Computed values

Cr$_{2}$NiPt$_{6}$ intermetallic (#69) by r2SCAN + spin-orbit coupling → m$_{orb}$(Ni) for M ∥ c -0.006 Bohr magnetons, orbital moment μ$_{L}$ of Cr for b-axis magnetisation 0.041 Bohr magnetons, orbital moment μ$_{L}$ of Ni for b-axis magnetisation 0.021 Bohr magnetons
HgCd4Se5 (R3m) by r2SCAN+rVV10 → V$_{zz}$(Hg) -0.69 ×10²¹ V/m², (V$_{xx}$ − V$_{yy}$)/V$_{zz}$ at the Hg site 0.00, Hg quadrupolar coupling constant C$_{Q}$ (absolute value) 6.42 MHz, position of the highest-frequency peak in the mercury NQR spectrum 3.21 MHz
GdLiOSe (#129) by r2SCAN + spin-orbit coupling → m$_{orb}$(Gd) for M ∥ c 0.018 Bohr magnetons, m$_{orb}$(Gd) for M ∥ a 0.015 Bohr magnetons
TiTaMn intermetallic (#74) by r2SCAN + spin-orbit coupling → anisotropy constant K 1.67 MJ/m³, E$_{MCA}$ 0.50 meV per magnetic atom